PBEsol on HSE06 geometries run on wurtzite aluminium nitride (P63mc), vanadium dopant on an Al site, charge -1, spin 3/2, about C1 symmetry, nucleus: Al with 4 N at 1.86 to 1.91 Å, 3.03 Å from the atom with the most spin (remark: the isotropic part lacks core polarization) finished: ²⁷Al isotropic hyperfine coupling constant = 6.04 MHz, ²⁷Al dipolar hyperfine coupling b (A∥ = a_iso + 2b) = 0.59 MHz
DFT-HSE06 run on theta-aluminium oxide, nearest-neighbor Mg_Al–Va_O pair, charge 0, spin 1/2, on the O site with 3 Al at a mean 1.83 Å and the Al site with 6 O at a mean 1.93 Å, about C1 symmetry, nucleus: Al with 3 O at 1.74 to 1.78 Å, with the most spin (remark: this charge is never the stable one; the isotropic part lacks core polarization) finished: ²⁷Al isotropic hyperfine coupling constant = 529 MHz, ²⁷Al dipolar hyperfine coupling b (A∥ = a_iso + 2b) = 31.0 MHz